DFT results

| formula | space group | case | method | result |
|---|---|---|---|---|
| barium aluminum niobate (Ba2AlNbO6) | Fm-3m, #225 | - | optPBE-vdW | lowest zone-center optical phonon frequency (negative if imaginary) 134.4 cm-1 |
| ordered Mg0.2Cd0.2Zn0.6Se | R3m, #160 | constrained to the MgCdZn3S5 lattice | PBEsol | ε_∞ (isotropic average) 6.761; long-wavelength index of refraction (isotropic average) 2.600 |
| ordered TlGaS0.5Te1.5 | P3m1, #156 | - | r2SCAN+D3(BJ) | K_0 24 GPa |
| MgGa2 | P6/mmm, #191 | - | PBEsol | DOS within ~0.2 eV of E_F 0.306 states/eV per atom; Fermi velocity averaged over the Fermi surface 12.96 10⁵ m/s; polycrystalline shear modulus in the Voigt-Reuss-Hill approximation 11.66 GPa; isotropic Young's modulus in the Voigt–Reuss–Hill (VRH) scheme 32.71 GPa; C11 75.99 GPa; C12 57.69 GPa |
| Cd4Zn2Se3STe2 | C2 | - | r2SCAN | reciprocal of the direction-averaged inverse hole effective mass 0.255 m0; frequency of the highest optical mode at Γ in the computed cell 261.4 cm-1; mixing energy relative to Cd2ZnS2Te and Cd2ZnSe2Te in the I-4m2 structure 1.469 meV/atom |
| Heusler MgNi2In | Fm-3m | - | PBEsol | room-temperature resistivity 6 micro-ohm cm |
| MoW2Rh5 | Amm2, #38 | - | MACE-MPA-0 (machine-learned potential) | E_form -0.2 eV per atom |
| Ti5WIn2 | I4/mmm | - | PET-OMat-S (machine-learned potential) | cell volume per atom 18 Å^3/atom |